DFT results

Compound	System	Method	Remark	In 3d core-level shift (CLS) from the mean In binding energy in the pristine film [eV]
amorphous oxide with a metal composition of In:Ga:Zn = 1:2:1	In atom (with a share of the trapped electrons; neighbours O at 2.11, 2.13, 2.31 and 2.50 Å; nearest metal In at 2.92 Å; 2.64 Å from the defect) at interstitial H (charge -1; as a hydroxyl; nearest metals In at 2.5 Å, In at 2.6 Å, In at 2.6 Å, Ga at 2.9 Å and In at 3.0 Å)	HSE06 ΔSCF on r2SCAN geometries	not checked against measurements; a learned potential made the glass; it may ionize in a larger cell; metals trap two of the electrons, and in HSE06 such forms are almost never as stable as charge +1; includes a lasting rearrangement of the glass; without the cell's charged background, about 0.2 eV higher per unit of positive charge	-0.57